reaction MoH2Cp2* + H* → MoHCp2* + H2* on Mo(110); r2SCAN+rVV10//rev-vdW-DF2 (remark: the same calculation in rev-vdW-DF2 missed its lab check; an adsorbate's ring lies on the surface, and has nearly left its metal; the barrier may be far too high, as the path may not begin at the reactant's lowest pose; probably too high; only an estimate, as no saddle converged); energy barrier measured from the isolated adsorbed reactants 3.14 eV
oxygen-assisted abstraction Rh(CH2CHCH2)(CO)2* + O* → Rh(CO)2* + CH2CH(CH2)O* on Rh(211) precovered with 7.5 O per nm², surface cell area 1.07 nm²; r2SCAN+rVV10//rev-vdW-DF2 (remark: the same calculation in rev-vdW-DF2 missed its lab check on clean surfaces' barriers; the layer rearranges into a higher form than its reference, and a lower one may exist; the barrier may be too low, as DFT didn't follow the whole path; DFT didn't follow the whole path; the slab's lower magnetic state isn't used); energy barrier measured from the isolated adsorbed reactants 1.75 eV
oxygen-assisted abstraction Ru(CH2CHCHCH2)(CO)3* + O* → Ru(CH2CHCHCH)(CO)3* + OH* on Ru(0001) precovered with 10.1 O per nm², surface cell area 1.59 nm²; RPBE//rev-vdW-DF2 (remark: a ligand is bound by another atom than usual); energy barrier measured from the isolated adsorbed reactants 0.62 eV
reaction Ta(CH3)3Cl2* + H* -> Ta(CH3)2Cl2* + CH4* on aluminum-terminated Al3Ta(110) precovered with 17.2 H/nm², surface cell area 1.4 nm²; rev-vdW-DF2 (remark: this method missed its lab check on clean surfaces' barriers; the surface itself rearranges; the layer rearranges into a higher form than its reference, and a lower one may exist; the barrier may be too high, as the path starts above the reactants' lowest state; the search may have missed a lower arrangement of the layer; may include a further rebuilding of the surface); energy barrier measured from the isolated adsorbed reactants 2.69 eV
reaction Ni(acac)2* + H* → Ni(acac)* + Hacac* on Al-terminated Ni2Al3(10-11), Hacac: acetylacetone (enol), acac: acetylacetonate; optB88-vdW//rev-vdW-DF2 (remark: the same calculation in rev-vdW-DF2 missed its lab check; a much lower path may exist; only an estimate, as no saddle converged); energy barrier measured from the isolated adsorbed reactants 3.32 eV
step SiH4* + Cl* -> SiH3* + HCl* on Si-terminated tetragonal MoSi2(112) at 4.8 Cl per nm² precoverage, surface cell area 1.24 nm²; rev-vdW-DF2 (remark: this method missed its lab check on clean surfaces' barriers; the surface itself rearranges; the layer rearranges into a higher form than its reference, and a lower one may exist); energy barrier measured from the isolated adsorbed reactants 1.40 eV; reverse activation barrier from the separately adsorbed products 0.81 eV; ΔE_a,app (covered − clean), with gas-phase reference states 0.57 eV
surface reaction AlH(CH3)2Cl(ads) + RuCl3(ads) → Ru(CH3)Cl3(ads) + AlH(CH3)Cl(ads) on Al/Ru-terminated RuAl(110); RPBE//rev-vdW-DF2 (remark: only an estimate, as no saddle converged); energy barrier measured from the isolated adsorbed reactants 0.47 eV
reaction Ir(EtCp)(chd)* + O* → Ir(cyclo[CH2CHCHCHCHCH])(EtCp)* + OH* on Ir(100), chd: 1,3-cyclohexadiene; rev-vdW-DF2 (remark: this method missed its lab check; an adsorbed state has a lower form, perhaps behind a barrier; a lower path, on which other bonds change too, may exist); energy barrier measured from the isolated adsorbed reactants 1.28 eV
Al(CH3)2Cl2* + Cu* → Al(CH3)Cl2* + Cu(CH3)* on θ-CuAl2(101) with mixed Al/Cu termination; rev-vdW-DF2 (remark: this method missed its lab check; a lower path, on which other bonds change too, may exist); energy barrier measured from the isolated adsorbed reactants 1.13 eV
reaction Hf(CH3O)* + H* → Hf* + CH3OH* on Si-terminated HfSi(210) (axes b < c < a); RPBE//rev-vdW-DF2 (remark: the saddle is only one stage's, and another may be higher; the barrier may be too low, as DFT didn't follow the whole path; DFT didn't follow the whole path); energy barrier measured from the isolated adsorbed reactants 2.02 eV
Al(CH3)2* + ZrCl4* → Al(CH3)2Cl* + ZrCl3* on the Al-terminated (110) surface of D0₂₃ ZrAl3; r2SCAN+rVV10//rev-vdW-DF2 (remark: the same calculation in rev-vdW-DF2 missed its lab check); energy barrier measured from the isolated adsorbed reactants 0.95 eV
reaction H2O* + O* → 2 OH* on Ru/Si-terminated CsCl-type RuSi(110) precovered with 14.4 Si per nm², surface cell area 0.97 nm²; rev-vdW-DF2 (remark: this method missed its lab check on clean surfaces' barriers; the surface itself rearranges); energy barrier measured from the isolated adsorbed reactants 0.38 eV
elementary step PtF6* + H* → PtF5* + HF* on Pt(111); r2SCAN+rVV10//rev-vdW-DF2 (remark: the same calculation in rev-vdW-DF2 missed its lab check; the path may rise further; only an estimate, as no saddle converged); energy barrier measured from the isolated adsorbed reactants 0.62 eV
reaction H2O* + O* → 2 OH* on Al/Rh-terminated RhAl(110) precovered with 8.9 O per nm², surface cell area 1.01 nm²; RPBE//rev-vdW-DF2 (remark: the surface itself rearranges; the layer rearranges into a higher form than its reference, and a lower one may exist; may include a further rebuilding of the surface); energy barrier measured from the isolated adsorbed reactants 0.24 eV; reverse activation barrier from the separately adsorbed products 0.99 eV; ΔE_a,app (covered − clean), with gas-phase reference states -0.38 eV
elementary step CH3NC(CH3)NCH2* + O* → CH3NC(CH3)NCH* + OH* on Cu(111); r2SCAN+rVV10//rev-vdW-DF2 (remark: the same calculation in rev-vdW-DF2 missed its lab check); energy barrier measured from the isolated adsorbed reactants 0.94 eV
reaction of adsorbed MoO(OH)Br2 with adsorbed H to form adsorbed MoOBr2 and adsorbed H2O on the Si-terminated (110) facet of Mo5Si3; r2SCAN+rVV10//rev-vdW-DF2 (remark: the same calculation in rev-vdW-DF2 missed its lab check; only an estimate, as no saddle converged); energy barrier measured from the isolated adsorbed reactants 1.93 eV
the reaction CH3C(CH)(CH3)NH2* + O* → CH3C(C)(CH3)NH2* + OH* on W(110); r2SCAN+rVV10//rev-vdW-DF2 (remark: the same calculation in rev-vdW-DF2 missed its lab check); energy barrier measured from the isolated adsorbed reactants 1.40 eV
the reaction TiCp2* + H* → Ti(Cp)* + CpH* on Si/Ti-terminated C54-TiSi2(131) (axes a < b < c); r2SCAN+rVV10//rev-vdW-DF2 (remark: the same calculation in rev-vdW-DF2 missed its lab check; an adsorbate's ring lies on the surface, and has nearly left its metal; only an estimate, as no saddle converged); energy barrier measured from the isolated adsorbed reactants 2.05 eV
reaction SiH4* + F* → SiH3* + HF* on Si-terminated PtSi(011) (axes b < a < c) precovered with 5.1 F per nm², surface cell area 1.58 nm²; optB88-vdW//rev-vdW-DF2 (remark: the same calculation in rev-vdW-DF2 missed its lab check on clean surfaces' barriers; it may split as it lands; the surface itself rearranges; the barrier may be too high, as the path starts above the reactants' lowest state); energy barrier measured from the isolated adsorbed reactants 2.08 eV
the reaction H2* + Cl* → HCl* + H* on Si-terminated TaSi2(10-12) precovered with 9.2 Cl per nm², 1.53 nm² cell; optB88-vdW//rev-vdW-DF2 (remark: the same calculation in rev-vdW-DF2 missed its lab check on clean surfaces' barriers; the surface itself rearranges; the layer rearranges into a lower form than its reference; the layer rearranges into a higher form than its reference, and a lower one may exist; an adsorbed state may be short-lived; the layer has a lower arrangement that the search missed; may include a further rebuilding of the surface; the layer is metastable); energy barrier measured from the isolated adsorbed reactants 1.38 eV
surface step Al(CH3)3I* + Cu* → Al(CH3)2I* + Cu(CH3)* on the Al/Cu-terminated (001) surface of η2-CuAl, indexed with axes b < c < a; rev-vdW-DF2 (remark: this method missed its lab check; the barrier may be too low, as DFT didn't follow the whole path); energy barrier measured from the isolated adsorbed reactants 0.43 eV
the reaction Mo(N(CH3)2)4(NH)* + H* → Mo(N(CH3)2)3(NH)* + HN(CH3)2* on Mo/N-terminated β-Mo2N(001); r2SCAN+rVV10//rev-vdW-DF2 (remark: the same calculation in rev-vdW-DF2 missed its lab check); energy barrier measured from the isolated adsorbed reactants 1.36 eV
reaction HfCp2Cl2* + H* → HfCp2Cl* + HCl* on Hf/N-terminated HfN(100); optB88-vdW//rev-vdW-DF2 (remark: the same calculation in rev-vdW-DF2 missed its lab check; only an estimate, as no saddle converged; a reactant or product has no intact minimum); energy barrier measured from the isolated adsorbed reactants 2.29 eV
step SiH4* + F* -> SiH3* + HF* on Si-terminated tetragonal WSi2(112) at 16.9 F per nm² precoverage, surface cell area 1.24 nm²; r2SCAN+rVV10//rev-vdW-DF2 (remark: the same calculation in rev-vdW-DF2 missed its lab check on clean surfaces' barriers; the surface itself rearranges; the layer rearranges into a lower form than its reference; the layer has a lower arrangement that the search missed; the layer rearranges into a higher form than its reference, and a lower one may exist; may include a further rebuilding of the surface); energy barrier measured from the isolated adsorbed reactants 2.42 eV
the reaction Si2H6* + Cl* → SiH3SiH2* + HCl* on Ni-terminated δ-Ni2Si(100) (axes b < a < c) precovered with 5.7 Cl per nm², 1.05 nm² cell; RPBE//rev-vdW-DF2 (remark: the layer rearranges into a higher form than its reference, and a lower one may exist; it may split as it lands); energy barrier measured from the isolated adsorbed reactants 1.54 eV
reaction Ti(NH2)Cp2* + H* → Ti(NH2)(Cp)* + CpH* on N/Ti-terminated TiN(100); r2SCAN+rVV10//rev-vdW-DF2 (remark: the same calculation in rev-vdW-DF2 missed its lab check; the saddle is only one stage's, and another may be higher; the barrier may be far too high, as the path may not begin at the reactant's lowest pose; DFT didn't follow the whole path); energy barrier measured from the isolated adsorbed reactants 1.18 eV
the reaction ZrCp2Cl2* + SiH3* → ZrCp2Cl* + SiH3Cl* on Si-terminated ZrSi2(021) (axes c < a < b); optB88-vdW//rev-vdW-DF2 (remark: the same calculation in rev-vdW-DF2 missed its lab check; the barrier may be far too high, as the path may not begin at the reactant's lowest pose); energy barrier measured from the isolated adsorbed reactants 1.62 eV